TiW (Fd-3m) by DFT-r2SCAN => largest site-resolved magnetic moment 0.66 μ_B, magnetization 0.30 T, magnitude of the spin polarisation of the Fermi-level density of states 23 %, energy by which FM order is favored over the best competing order 7 meV per magnetic atom